Relaxed structures from a DFT study of Cu on In's site at the In core of the perfect 60° dislocation in InP (F-43m)

They can include metastable forms and reference structures, such as a clean host or a free molecule. Learned potentials proposed many of the starting structures, and made any amorphous part.

The defect in the dipole's cell (CuIn287P288), relaxed in r2SCAN:
576
Lattice="19.6787 -20.5315 -0.9592 23.5939 20.5315 0.4259 0 0 16.707" pbc="T T T"
P 25.797 -0.415 -0.319
P 23.957 -3.814 -0.059
In 19.054 -2.974 -0.067
P 16.711 -3.882 0.037
In 26.375 -2.947 -0.049
P 21.722 -7.241 0.122
P 29.093 -7.182 0.141
In 24.13 -6.384 0.092
P 31.58 -3.558 0.102
P 21.509 -17.533 0.206
In 23.969 -16.658 0.201
P 24.134 -14.089 0.221
In 26.582 -13.255 0.229
P 26.642 -10.666 0.192
In 21.78 -9.806 0.197
In 29.078 -9.797 0.22
In 16.901 -6.422 0.202
In 31.519 -6.215 0.197
P 11.42 -0.64 0.236
In 16.793 -16.681 0.264
P 16.942 -14.126 0.329
In 19.339 -13.237 0.257
P 19.379 -10.679 0.256
In 14.605 -9.859 0.387
P 14.545 -7.328 0.401
In 12.06 -3.094 0.445
In 34.204 -2.888 0.41
P 12.224 -10.731 0.524
In 9.82 -6.63 0.633
P 42.132 -0.465 0.579
In 37.45 0.432 0.607
P 34.983 -0.41 0.684
P 7.407 -7.352 0.756
P 9.801 -4.14 0.795
P 37.985 2.954 0.763
In 5.355 -2.937 0.927
P 30.954 3.155 0.906
In 33.353 4.037 0.861
In 35.815 7.283 0.869
P 33.392 6.543 0.971
P 6.036 -0.45 1.137
In 1.312 0.464 1.101
In 28.684 7.286 1.084
In 31.005 10.66 1.088
In 8.569 0.383 1.163
P 9.213 2.898 1.194
P 28.619 9.827 1.187
In 11.798 3.607 1.283
P 11.774 6.255 1.26
P 26.308 6.429 1.324
In 14.189 7.209 1.327
P 14.208 9.826 1.263
P 21.486 9.812 1.348
In 16.645 10.671 1.331
In 23.884 10.692 1.309
P 23.949 13.249 1.345
P 16.725 13.255 1.33
In 26.345 14.146 1.294
In 26.481 3.886 1.379
P 19.118 6.388 1.393
In 21.522 7.25 1.382
In 19.172 14.092 1.368
P 19.4 16.655 1.433
P 26.543 16.697 1.39
In 21.857 17.546 1.435
P 14.926 -0.555 1.473
P 16.868 2.955 1.453
P 24.135 2.965 1.493
In 19.277 3.824 1.488
In 17.268 0.404 1.639
P 22.169 -0.457 1.735
In 24.535 0.433 1.735
P 29.318 -0.421 1.75
P 20.287 -3.845 2.041
In 22.671 -2.984 2.006
In 31.399 0.917 1.982
P 27.687 -3.795 2.076
In 15.5 -3.006 2.107
In 30.13 -2.884 2.134
P 25.376 -7.238 2.192
In 20.488 -6.398 2.203
In 27.799 -6.374 2.212
P 17.923 -17.571 2.342
In 20.345 -16.66 2.299
P 20.516 -14.101 2.339
In 22.935 -13.231 2.309
P 22.989 -10.664 2.287
P 30.276 -10.722 2.321
In 18.181 -9.823 2.346
In 25.411 -9.814 2.272
P 18.108 -7.275 2.289
P 32.73 -7.16 2.309
In 15.784 -13.238 2.423
P 15.798 -10.7 2.463
In 13.357 -6.486 2.503
In 35.203 -6.388 2.456
P 13.221 -3.965 2.513
P 35.391 -3.81 2.505
In 11.037 -9.92 2.631
In 37.907 -2.993 2.566
P 11.012 -7.411 2.704
P 38.553 -0.484 2.689
In 41.006 0.43 2.672
In 34.008 0.673 2.81
In 36.891 3.922 2.842
In 6.284 -6.453 2.863
In 8.775 -3.182 2.913
P 36.988 6.446 2.944
P 6.374 -3.917 2.994
P 34.487 3.171 2.954
In 29.917 4.011 3.099
In 32.237 7.355 3.087
P 2.442 -0.429 3.186
In 4.913 0.462 3.221
P 5.475 2.993 3.247
P 29.854 6.525 3.21
P 32.21 9.87 3.164
P 9.523 -0.737 3.281
In 7.988 3.796 3.278
P 8.102 6.383 3.282
In 10.568 7.188 3.335
In 13.004 10.747 3.336
In 27.453 10.699 3.287
In 13.56 0.258 3.437
P 13.144 2.841 3.395
P 15.454 6.369 3.433
In 25.114 7.284 3.408
P 17.862 9.809 3.425
P 25.066 9.832 3.392
In 20.283 10.665 3.437
P 27.483 13.244 3.362
In 22.779 14.112 3.441
P 27.641 3.011 3.496
In 15.562 3.782 3.51
P 22.736 6.397 3.476
In 17.877 7.232 3.472
P 20.363 13.231 3.454
P 23.007 16.669 3.516
In 25.429 17.587 3.49
P 20.533 2.969 3.596
In 22.916 3.846 3.57
P 18.548 -0.456 3.769
In 20.922 0.426 3.79
In 28.076 0.502 3.792
P 25.759 -0.473 3.855
P 23.935 -3.848 4.119
In 19.055 -2.973 4.11
In 26.348 -2.99 4.129
P 16.713 -3.88 4.213
P 21.71 -7.256 4.298
P 29.09 -7.188 4.318
In 24.116 -6.408 4.269
P 31.578 -3.569 4.281
P 21.508 -17.534 4.381
In 16.777 -16.682 4.429
In 23.968 -16.659 4.377
P 24.132 -14.09 4.397
In 26.58 -13.257 4.405
In 19.332 -13.243 4.431
P 19.372 -10.686 4.43
P 26.64 -10.669 4.368
In 21.772 -9.817 4.373
In 29.076 -9.802 4.396
In 16.906 -6.419 4.379
In 31.518 -6.224 4.376
P 11.419 -0.635 4.412
P 16.934 -14.128 4.5
In 14.617 -9.85 4.566
P 14.551 -7.32 4.578
In 12.061 -3.088 4.623
In 34.202 -2.89 4.585
P 12.239 -10.715 4.703
In 9.824 -6.622 4.811
P 42.133 -0.465 4.754
In 37.454 0.436 4.781
P 7.41 -7.339 4.935
P 34.982 -0.407 4.858
P 37.963 2.962 4.918
P 9.803 -4.133 4.974
In 5.358 -2.938 5.101
In 33.428 4.063 5.095
In 35.844 7.301 5.054
P 31.071 3.181 5.226
P 33.429 6.568 5.163
P 6.038 -0.45 5.313
In 8.571 0.384 5.339
In 1.313 0.463 5.277
In 28.666 7.332 5.32
In 31.015 10.675 5.27
P 9.214 2.898 5.371
P 11.774 6.255 5.437
P 14.208 9.826 5.44
P 28.62 9.86 5.37
In 11.8 3.608 5.46
P 26.311 6.423 5.492
In 14.19 7.209 5.505
P 21.487 9.812 5.526
In 16.646 10.67 5.508
In 23.885 10.693 5.487
P 23.951 13.25 5.521
P 16.726 13.255 5.507
In 19.173 14.092 5.546
In 26.349 14.142 5.462
P 14.926 -0.553 5.649
P 16.869 2.956 5.632
In 26.454 3.88 5.576
P 19.119 6.388 5.572
In 21.522 7.25 5.562
P 19.401 16.655 5.609
P 26.545 16.694 5.563
In 21.859 17.546 5.612
P 24.114 2.959 5.678
In 19.279 3.824 5.668
In 17.269 0.404 5.815
P 22.165 -0.464 5.912
P 29.315 -0.422 5.917
In 24.53 0.426 5.909
P 20.284 -3.85 6.219
In 22.666 -2.99 6.183
In 31.415 0.865 6.19
P 27.681 -3.805 6.253
In 15.503 -3.004 6.284
In 30.121 -2.893 6.307
In 25.409 -9.82 6.45
P 25.373 -7.245 6.37
In 20.487 -6.401 6.381
In 27.796 -6.382 6.39
P 17.916 -17.568 6.508
In 20.34 -16.661 6.471
P 20.513 -14.102 6.514
In 22.932 -13.234 6.485
P 22.986 -10.668 6.463
P 30.275 -10.724 6.498
In 18.185 -9.823 6.525
P 18.109 -7.276 6.467
P 32.729 -7.162 6.488
In 15.797 -13.236 6.603
P 15.804 -10.698 6.642
In 35.202 -6.389 6.632
In 13.362 -6.481 6.68
P 13.223 -3.96 6.69
P 35.391 -3.81 6.68
In 37.908 -2.992 6.741
In 11.047 -9.911 6.809
In 41.007 0.432 6.847
P 11.016 -7.403 6.882
P 38.555 -0.482 6.862
In 6.286 -6.445 7.041
In 34.036 0.678 6.998
In 36.934 3.921 7.035
In 8.776 -3.176 7.091
P 37.005 6.447 7.127
P 6.375 -3.91 7.172
P 34.542 3.162 7.162
In 32.256 7.372 7.272
P 32.217 9.885 7.345
P 2.442 -0.431 7.362
In 4.913 0.46 7.397
P 5.474 2.992 7.423
In 29.922 4.047 7.352
P 29.866 6.555 7.41
P 9.525 -0.733 7.46
In 7.987 3.795 7.454
P 8.101 6.382 7.459
In 10.567 7.186 7.512
In 13.003 10.744 7.514
In 27.448 10.721 7.47
P 27.482 13.26 7.541
In 13.562 0.261 7.614
P 13.148 2.844 7.573
P 15.456 6.37 7.612
In 25.12 7.281 7.585
P 17.863 9.809 7.603
P 25.069 9.831 7.568
In 20.284 10.665 7.615
P 20.364 13.231 7.631
In 22.781 14.113 7.618
P 27.654 3.012 7.67
In 15.568 3.783 7.691
P 22.741 6.395 7.653
In 17.879 7.232 7.652
P 23.009 16.67 7.693
In 25.433 17.584 7.665
P 20.533 2.967 7.78
In 22.914 3.842 7.76
P 18.549 -0.456 7.946
P 25.765 -0.471 8.029
In 20.923 0.423 7.967
In 28.083 0.5 7.973
P 23.936 -3.847 8.296
In 19.055 -2.974 8.287
In 26.348 -2.989 8.306
In 24.117 -6.408 8.446
P 16.713 -3.879 8.391
P 26.639 -10.671 8.546
P 21.711 -7.256 8.476
P 29.09 -7.19 8.496
P 31.575 -3.568 8.455
P 21.504 -17.534 8.555
In 16.798 -16.681 8.612
In 23.965 -16.66 8.552
P 24.131 -14.091 8.574
In 26.579 -13.258 8.582
In 19.338 -13.241 8.61
P 19.375 -10.685 8.61
In 21.775 -9.817 8.551
In 29.076 -9.803 8.574
In 16.908 -6.418 8.556
In 31.517 -6.224 8.553
P 11.421 -0.63 8.591
P 16.943 -14.127 8.682
In 14.622 -9.848 8.743
P 14.553 -7.319 8.755
In 12.063 -3.084 8.8
In 34.203 -2.894 8.761
P 12.244 -10.713 8.88
P 42.129 -0.462 8.932
In 9.827 -6.617 8.988
P 34.996 -0.418 9.04
In 37.465 0.434 8.962
P 7.412 -7.331 9.113
P 37.994 2.956 9.107
P 9.805 -4.129 9.152
In 35.853 7.303 9.232
In 5.357 -2.937 9.28
In 33.446 4.066 9.279
P 33.439 6.572 9.345
P 6.037 -0.449 9.491
In 8.57 0.384 9.518
In 1.311 0.463 9.453
P 9.213 2.899 9.549
P 31.086 3.208 9.451
In 28.665 7.359 9.515
P 28.619 9.881 9.55
In 31.017 10.684 9.451
In 11.798 3.608 9.637
P 11.773 6.255 9.614
P 14.207 9.827 9.618
In 26.348 14.144 9.646
P 26.319 6.425 9.67
In 14.189 7.21 9.682
In 21.529 7.249 9.74
P 21.489 9.811 9.703
In 16.645 10.672 9.685
In 23.887 10.693 9.664
P 23.952 13.249 9.698
P 16.725 13.257 9.684
In 19.172 14.094 9.721
P 26.545 16.695 9.743
P 14.928 -0.551 9.827
P 16.879 2.958 9.814
In 26.485 3.884 9.768
P 19.124 6.388 9.751
P 19.4 16.658 9.786
In 21.858 17.547 9.788
P 24.139 2.963 9.862
In 19.292 3.825 9.856
In 17.272 0.406 9.993
P 22.174 -0.459 10.088
P 29.321 -0.412 10.101
In 24.541 0.428 10.087
P 20.286 -3.847 10.396
P 27.684 -3.799 10.43
In 22.67 -2.986 10.359
In 31.418 0.878 10.381
P 25.375 -7.242 10.547
In 15.504 -3.002 10.461
In 30.125 -2.885 10.482
P 22.989 -10.666 10.642
In 25.411 -9.816 10.627
P 18.11 -7.274 10.646
In 20.489 -6.398 10.558
In 27.798 -6.377 10.566
P 17.926 -17.57 10.694
In 20.347 -16.661 10.652
P 20.517 -14.102 10.694
In 22.935 -13.232 10.663
P 30.275 -10.721 10.677
In 18.187 -9.822 10.703
P 32.728 -7.158 10.667
In 15.8 -13.236 10.782
P 15.804 -10.698 10.821
In 35.202 -6.388 10.81
In 13.364 -6.479 10.856
P 13.224 -3.959 10.868
P 35.39 -3.81 10.859
In 37.906 -2.992 10.919
In 11.048 -9.909 10.984
P 38.552 -0.483 11.05
In 41.005 0.431 11.028
P 11.017 -7.401 11.058
In 6.285 -6.447 11.221
In 34.04 0.671 11.172
In 36.949 3.919 11.213
In 8.775 -3.179 11.269
P 34.561 3.151 11.336
P 37.008 6.445 11.306
P 6.374 -3.911 11.351
P 2.441 -0.429 11.539
In 32.256 7.375 11.451
P 32.219 9.889 11.523
P 9.524 -0.736 11.638
In 4.912 0.461 11.574
P 5.472 2.993 11.6
In 7.985 3.796 11.631
In 29.969 4.076 11.6
P 8.101 6.383 11.637
P 29.86 6.582 11.595
P 13.143 2.841 11.749
In 10.566 7.188 11.689
P 25.069 9.831 11.746
In 13.003 10.748 11.691
In 27.45 10.714 11.661
P 27.482 13.255 11.723
In 13.56 0.258 11.791
P 15.454 6.369 11.787
P 22.75 6.395 11.833
In 17.877 7.233 11.826
In 25.129 7.283 11.764
P 17.862 9.81 11.779
In 20.283 10.666 11.79
P 20.363 13.232 11.807
In 22.78 14.113 11.794
In 25.43 17.587 11.842
P 27.692 3.027 11.868
In 15.561 3.782 11.864
P 23.007 16.671 11.869
P 20.567 2.975 11.967
In 22.963 3.845 11.957
P 18.555 -0.451 12.124
In 20.931 0.429 12.143
P 25.777 -0.459 12.208
In 28.098 0.514 12.167
P 23.943 -3.839 12.473
In 19.058 -2.97 12.464
In 26.355 -2.977 12.483
In 24.121 -6.4 12.623
P 16.715 -3.878 12.568
P 31.576 -3.557 12.634
P 21.508 -17.533 12.736
In 23.968 -16.658 12.731
P 26.641 -10.666 12.724
In 21.777 -9.813 12.728
P 21.715 -7.251 12.653
P 29.091 -7.182 12.674
In 16.908 -6.417 12.734
In 31.517 -6.214 12.731
In 16.8 -16.682 12.793
P 24.134 -14.089 12.752
In 26.581 -13.254 12.761
In 19.34 -13.24 12.788
P 19.377 -10.683 12.787
In 29.077 -9.797 12.752
P 11.42 -0.634 12.769
P 16.943 -14.127 12.861
In 14.619 -9.85 12.921
P 14.551 -7.32 12.932
In 34.201 -2.888 12.939
In 12.062 -3.088 12.978
P 12.237 -10.715 13.058
P 42.132 -0.464 13.109
In 37.449 0.433 13.146
In 9.825 -6.622 13.166
P 34.977 -0.413 13.231
P 7.411 -7.337 13.292
P 9.803 -4.134 13.329
P 37.994 2.953 13.291
In 33.452 4.049 13.439
In 35.849 7.302 13.407
In 5.355 -2.937 13.457
P 33.434 6.562 13.521
In 1.312 0.464 13.631
In 31.014 10.678 13.631
P 6.036 -0.449 13.668
In 8.569 0.383 13.695
P 9.212 2.898 13.725
In 28.699 7.337 13.75
P 28.621 9.866 13.738
P 31.045 3.404 13.783
In 11.796 3.607 13.813
P 11.773 6.255 13.79
P 26.326 6.437 13.85
P 14.207 9.827 13.794
In 23.885 10.691 13.841
In 26.345 14.146 13.823
P 19.12 6.388 13.923
In 14.188 7.21 13.858
In 21.525 7.25 13.913
P 21.487 9.812 13.878
In 16.645 10.672 13.861
P 23.95 13.249 13.875
P 16.725 13.256 13.86
In 19.172 14.093 13.898
P 26.543 16.697 13.92
P 14.925 -0.559 14.004
P 16.869 2.953 13.984
In 19.279 3.823 14.02
In 26.598 3.911 14.005
P 19.4 16.656 13.963
In 21.858 17.546 13.965
P 24.219 2.986 14.065
In 17.267 0.401 14.169
P 22.184 -0.444 14.266
P 29.348 -0.352 14.297
In 24.554 0.444 14.265
In 22.677 -2.974 14.534
P 20.292 -3.838 14.573
P 27.702 -3.77 14.606
In 15.497 -3.012 14.638
In 31.369 1.069 14.613
P 25.384 -7.228 14.724
In 20.493 -6.392 14.735
In 27.807 -6.355 14.744
In 30.141 -2.836 14.662
In 20.347 -16.659 14.831
In 22.937 -13.228 14.841
P 22.993 -10.659 14.818
In 25.415 -9.806 14.805
P 18.113 -7.271 14.822
P 32.73 -7.158 14.84
P 17.926 -17.57 14.875
P 20.519 -14.099 14.871
P 30.276 -10.721 14.852
In 18.187 -9.819 14.879
In 15.798 -13.234 14.959
P 15.804 -10.696 14.998
In 13.348 -6.5 15.034
In 35.203 -6.388 14.986
P 13.217 -3.975 15.043
P 35.39 -3.81 15.035
In 37.906 -2.994 15.096
In 11.013 -9.95 15.16
P 11 -7.434 15.234
P 38.556 -0.486 15.223
In 41.007 0.431 15.204
In 6.284 -6.447 15.398
In 8.773 -3.179 15.446
In 33.99 0.676 15.352
In 36.946 3.924 15.391
P 6.372 -3.912 15.527
P 34.557 3.152 15.514
P 37.002 6.448 15.483
In 32.153 7.279 15.604
P 2.441 -0.429 15.717
Cu 29.971 4 15.715
P 29.815 6.283 15.745
P 32.183 9.815 15.694
P 9.522 -0.737 15.814
In 4.912 0.461 15.752
P 5.474 2.993 15.778
In 7.987 3.796 15.808
P 8.102 6.383 15.813
In 27.449 10.719 15.836
P 13.143 2.84 15.924
In 10.568 7.188 15.866
In 25.12 7.279 15.941
P 25.067 9.831 15.923
In 13.004 10.748 15.867
P 27.48 13.258 15.899
In 13.559 0.257 15.968
In 15.561 3.781 16.039
P 15.453 6.369 15.963
P 22.739 6.396 16.005
In 17.877 7.232 16.001
P 17.862 9.809 15.955
In 20.282 10.665 15.967
P 20.363 13.231 15.984
In 22.779 14.112 15.971
P 23.007 16.67 16.046
In 25.429 17.586 16.02
P 20.538 2.969 16.126
P 27.907 3.143 16.105
In 22.922 3.843 16.101
P 18.55 -0.455 16.299
In 20.924 0.426 16.318
In 28.118 0.586 16.349
